| formula | symmetry | functional | remark | ΔH_mix relative to InN (F-43m) and GaN (F-43m) [meV atom⁻¹] |
|---|---|---|---|---|
| cubic ordered In0.75Ga0.25N | P-43m | HSE06 hybrid DFT | doubtful: it includes the strain energy of another functional's geometry | 34.06 |